compound  space group  system  theory  result
titanium niobium carbide (Ti3Nb2C4)  C2/m  (001) face, d_slab = 6.5 Å  HSE  work function φ 3.3 eV
Ba-Pt-In compound BaPtIn5  P4/mmm  neutral V_Pt, 28-site supercell, all Δμ = 0 relative to the elemental phases  MACE-MPA-0 (machine-learned potential)  E_f 2.1 eV
Nb3In  P4/mmm  (110) surface, 4.8 Å film  GGA-PBEsol  work function φ 4.6 eV
In2Si2O7 (indium disilicate)  C2/m  Pd_In, on 1 of 6 sublattice sites  GGA-PBEsol  total spin magnetic moment of the cell 1 μ_B; maximum atom-resolved spin moment 0.575 μ_B